Calculated properties

- clean (111) surface of platinum, C atom (in C6H18HfN3; bonded to 3 H and N; one of 6 alike) of the adsorbed product of the step Hf(NMe2)4 → Hf(NMe2)3* + NMe2*, adsorption density 0.94 nm⁻²: PBEsol ΔSCF on r2SCAN+rVV10 geometries (remark: not checked against measurements; the program warned about the relaxation's electronic state; the product may have lower forms; the hole is probably overscreened in this small cell; a charge-transfer final state, so the main line may lie higher) core-level C 1s binding-energy shift (relative to C bonded to 3 H and N in gaseous Hf(NMe2)4, a mean over 8 such atoms, after adding the adsorbate-free surface's work function) 0.56 eV
- hydroxylated h-La2O3(0001) with 10.0 OH nm⁻², C atom (bonded to O and 2 C, and to O of the surface) of intact adsorbed acetylacetone (enol), adsorption density 0.83 nm⁻²: HSE06 ΔSCF on r2SCAN+rVV10 geometries (remark: not checked against measurements; one of several forms of this termination; the surface is metastable, as it has a lower form; at best metastable, as a reacted form is lower; a bond of the surface opens; a little less sure, as it converged slowly) core-level C 1s binding-energy shift (relative to C bonded to O and 2 C in gaseous Hacac, 1.25, 1.43 and 1.50 Å from its heavy neighbours) -1.70 eV
- clean c-TaN(100) with a distorted structure, C atom (bonded to 3 H and Al) of intact adsorbed AlMe2(OiPr), adsorption density 0.65 nm⁻²: r2SCAN ΔSCF on r2SCAN+rVV10 geometries (remark: not checked against measurements; the thin slab distorts; the surface is metastable, as it has a lower form; the slab is probably too thin, so it may be 0.4 eV off; the hole is probably overscreened in this small cell) core-level C 1s binding-energy shift (relative to C bonded to 3 H and Al in gaseous AlMe2(OiPr), after adding the adsorbate-free surface's work function) -1.49 eV, final-state (screening) part of the C 1s shift (relative to C bonded to 3 H and Al in gaseous AlMe2(OiPr), after adding the adsorbate-free surface's work function) -1.54 eV
- AlN(0001) with a 3:4 ratio of adsorbed F to top-layer Al, C atom (in C3H9Si; bonded to 3 H and Si; one of 3 alike) of reacted SiMe3Cl (split into C3H9Si (on F) and Cl (on Al)), adsorption density 1.00 nm⁻²: HSE06 ΔSCF on r2SCAN+rVV10 geometries (remark: not checked against measurements; the slab has an unscreened polarization field; other products may be lower) core-level C 1s binding-energy shift (relative to C bonded to 3 H and Si in gaseous SiMe3Cl) -0.81 eV